Computed values

Calculations on a Ti5Se4(110) slab (I4/m) (film thickness 20.3 Å) with hybrid DFT (HSE06) yield a work function of 3.57 eV.

With r2SCAN-L, we obtain for MgCuSnS4 (Imma) a DOS near E_F (about ±0.4 eV) of 0.699 states/eV per atom.

Calculations on a neutral Hg_i center in HgZn2SeTe2 (P1) (24-atom simulation cell) with vdW-DF3-opt1 yield a calculated HOMO-LUMO energy gap ΔE_HL of 0.000 eV.

With r2SCAN+D3(BJ), we obtain for a Sc_Mo center (site 3 of 4) in WMo4S8Se2 (Cm) (1 out of 12) (remark: doubtful) a total magnetic moment per cell of 0.200 μB and a maximum local spin moment of 0.046 μB.

Calculations on the (100) surface of CuSbTe (Pnma) (12.8 Å film) with hybrid DFT (HSE06) yield a calculated direct gap E_g,dir of 0.764 eV.

With LAK, we obtain for ZrSe2 (Pca21) (remark: doubtful: it includes the strain energy of another functional's geometry) a ΔE_f of -1.32 eV atom⁻¹.

With hybrid DFT (HSE06), we obtain for the (11-20) surface of SrMg2F6 (P-31m) (10.5 Å film) an IP of 9.93 eV.

Calculations on Hg2Zn4STe5 (P1) with r2SCAN+D3(BJ)-ATM yield a calculated widest gap in the density of states around E_F of 0.623 eV and a calculated HOMO-LUMO energy gap ΔE_HL of 0.623 eV.

Calculations on an epsilon-Cu3Sn(001) slab (Pmmn) (film thickness 14.3 Å) with DFT (PBEsol) yield a DOS near E_F (about ±0.2 eV) of 0.369 states/eV per atom.

With vdW-DF3-opt2, we obtain for a neutral Ge_Ir center in IrGeSe (P-1) (vs. pure elements, 36 atoms/cell) (remark: doubtful: it includes the strain energy of another functional's geometry) an E_f of 2.53 eV.

With PET-OMAD-S (machine-learned potential), we obtain for ordered Cd0.75Hg0.25Se (Pmc21) a ΔE_f of -0.47 eV atom⁻¹.

With DFT (PBEsol), we obtain for the (11-20) surface of V4AuCuC2 (P-6m2) (4.3 Å film) a work function of 4.37 eV.